When tetragonal Hf₂Pt₂AlSb (I4̄2d) is calculated with r²SCAN, the optical permittivity ε_opt is 15.0, the ionic permittivity is 4.26, the refractive index n is 3.87, the birefringence magnitude is 0.024, the reflectivity below the band gap is 0.348 and the optical polarizability is 24.2 Å³ per formula unit. When NH4LiPO3F (P21/c) is calculated with r2SCAN and r2SCAN+rVV10, the optical permittivity ε_opt is 2.32, the ionic permittivity is 3.22, the refractive index n is 1.52, the birefringence magnitude is 0.035, the reflectivity below the band gap is 0.043 and the optical polarizability is 6.95 Å³ per formula unit. When hexagonal Dy₃CuSiS₇ (P6₃) is calculated with r²SCAN, the optical permittivity ε_opt is 6.90, the ionic permittivity is 8.28, the refractive index n is 2.63, the birefringence magnitude is 0.060, the reflectivity below the band gap is 0.201 and the optical polarizability is 37.9 Å³ per formula unit. When monoclinic CrSnO₄ (C2/m) is calculated with r2SCAN+U and HSE06, the optical permittivity ε_opt is 5.86, the ionic permittivity is 18.0, the refractive index n is 2.42, the birefringence magnitude is 0.599, the reflectivity below the band gap is 0.172 and the optical polarizability is 9.61 Å³ per formula unit.